Simulation summary

| Crystal | Space group | Case | Functional | Result |
|---|---|---|---|---|
| VMnP | P4/nmm | (001) surface | r2SCAN+rVV10 | WF 3.55 eV |
| Os3Ca2Li | P63/mmc | - | LDA | ΔE_f 0.04 eV per atom |
| potassium hexafluoroarsenate (KAsF6) | R-3 | - | r2SCAN | theoretical density 3.43 g/cm3; cohesive energy 3.77 eV per atom |
| MnIrSe | F-43m | - | r2SCAN | atomic volume 17.6 A^3/atom |
| ordered Sc0.25Ga0.75N | Pmn21 | - | r2SCAN | bulk modulus K 181 GPa |
| Ni7Ti2 | P-31m | - | r2SCAN | net spin moment 0.06 μB/atom |
| Cd2YAsSe2 | P-3m1 | - | r2SCAN+rVV10 | bulk modulus K 59 GPa |
| Al7C3N3 | P63mc | - | r2SCAN | bulk modulus K 184 GPa |
| Al2Te2Se | Cmc21 | - | r2SCAN+rVV10 | ΔE_f -0.65 eV per atom |
| Th3CeO8 | R-3m | - | r2SCAN | net spin moment 0.00 μB/atom |
| Th2Te3Se3 | Pm | (001) surface | r2SCAN | specific surface energy 0.04 J m⁻² |
| GeB4O7 | Pmn21 | - | HSE06 | calculated E_g 6.44 eV |
| PdCuTe | P4/nmm | - | PBEsol | theoretical density 9.61 g/cm3; E_compound − E_competing phases 98 meV atom⁻¹; electronic density of states at the Fermi level N(E_F) 0.45 per eV per atom |
| Pt5Ba | P6/mmm | neutral V_Pt | r2SCAN with the RPA's correction | Pt vacancy formation energy with RPA correction 1.17 eV |
| strontium monogermanide (SrGe) | Pnma | - | r2SCAN | theoretical density 4.65 g/cm3; E_compound − E_competing phases 15 meV atom⁻¹; cohesive energy 3.54 eV per atom; electronic density of states at the Fermi level N(E_F) 0.23 per eV per atom |
| Pt35SnS36 | Pmmm | - | r2SCANh | ΔE_f -0.59 eV per atom |